Computed values

With r2SCAN+rVV10, we obtain for CsLi2Bi [#166] an elongation of the Wulff shape of 1, a flatness of the Wulff construction of 1.22, a relative area of the most exposed facet family in the Wulff construction of 43 %, a weighted surface energy γ̄ (Wulff shape) of 0.36 J/m^2, a formation energy at a particle size of 5 nm of -0.516 eV/atom and a Wadell sphericity of the Wulff polyhedron of 0.93. Calculations on CsLi2TlTiO4 [#2] with r2SCAN+rVV10 (remark: with most of the surface rearranged) yield an elongation of the Wulff shape of 1.15, a flatness of the Wulff construction of 1.68, a relative area of the most exposed facet family in the Wulff construction of 38 %, a weighted surface energy γ̄ (Wulff shape) of 0.37 J/m^2, a formation energy at a particle size of 5 nm of -2.184 eV/atom and a Wadell sphericity of the Wulff polyhedron of 0.86.